DFT results

| Formula | Space group | Case | Method | Remark | ⁵⁵Mn NQCC (eQV_zz/h) [MHz] |
|---|---|---|---|---|---|
| alpha-GaN | - | substitutional manganese on the gallium site paired with substitutional scandium on the gallium site, charge 0, spin 2, about Cs symmetry, nucleus: Mn with 4 N at 1.92 to 2.04 Å, part of the defect and with the most spin | r2SCAN on HSE06 geometries | not checked against measurements | 50.8 |
| monoclinic ZrO₂ | P2₁/c | substitutional manganese on the zirconium site, charge +1, spin 2, about C1 symmetry, nucleus: Mn with 6 O at 1.83 to 2.05 Å, part of the defect and with the most spin | r2SCAN on HSE06 geometries | not checked against measurements | 23.8 |